| Compound | Symmetry | System | Theory | Result |
|---|---|---|---|---|
| Sc$_{4}$CoRu$_{3}$(001) slab | I4/mmm, no. 139 | - | DFT-r2SCAN | surface energy γ 2.04 J m⁻² |
| Cu$_{2}$MgSiSeS$_{3}$ | Cm, no. 8 | - | an optimally tuned hybrid (PBE-based, with a spin-orbit correction) | theoretical E$_{g}$,dir − E$_{g}$,fund (OT hybrid functional) 0.00 eV |
| YFe$_{3}$Al$_{2}$(221) slab | Cmmm, no. 65 | - | DFT-r2SCAN | surface energy γ 1.81 J m⁻² |
| Ti$_{2}$Nb$_{2}$C$_{3}$(0001) slab | R$\bar{3}$m, no. 166 | sites: 2 | RPA, on RPBE's structures | RPA adsorption energy of CO -2.31 eV |